Calculated properties

formula & system & functional & remark & ¹¹⁵In quadrupole coupling C_Q (eQV_zz/h) [MHz] & EFG asymmetry parameter η \\
\hline
In-Ga-O in the amorphous phase (In:Ga at. ratio 1:1) & In atom (bonded to 5 O at 2.07 to 2.21 Å), undefected host, quenched structure no. 7 & DFT-r2SCAN & such values missed their lab check, which had only other elements; a learned potential made the glass & 180 & 0.15 \\